DFT results

r2SCAN+rVV10 run on single Al adatom on Al(111) with a 3:1 Al:Mo mixed surface layer (remark: not checked against measurements; the saddle is unconfirmed; the slab's magnetism may be an artefact; the added element's arrangement is assumed) finished: lowest-barrier direction's hop activation energy = 0.485 eV
r2SCAN+rVV10 run on isolated silver adatom on the (110) surface of copper subjected to 1.5% tensile biaxial strain (remark: not checked against measurements) finished: lowest-barrier direction's hop activation energy = 0.272 eV, ΔE_hop, second easiest direction = 1.054 eV, E_exch, barrier for swapping with a top-layer atom = 0.476 eV
r2SCAN+rVV10 run on a single Os adatom on bare TiN(100) (remark: this method missed its lab check on barriers) finished: lowest-barrier direction's hop activation energy = 0.651 eV
RPBE run on a single Mo adatom on two layers of pseudomorphic Co on Rh(111) (remark: not checked against measurements; it's partly embedded in the top layer; functionals disagree on its spin; the added element's arrangement is assumed) finished: lowest-barrier direction's hop activation energy = 0.582 eV, E_exch, barrier for swapping with a top-layer atom = 0.490 eV
RPBE run on isolated platinum adatom on the (111) surface of iridium subjected to 1.5% tensile biaxial strain (remark: not checked against measurements) finished: lowest-barrier direction's hop activation energy = 0.233 eV
r2SCAN+rVV10 run on individual Sn atom on the (100) surface of Mo (remark: this method missed its lab check on barriers; the slab's magnetism may be an artefact) finished: lowest-barrier direction's hop activation energy = 1.367 eV, E_exch, barrier for swapping with a top-layer atom = 1.618 eV
r2SCAN+rVV10 run on individual Nb atom on the (100) surface of Ta (remark: this method missed its lab check on barriers) finished: lowest-barrier direction's hop activation energy = 0.693 eV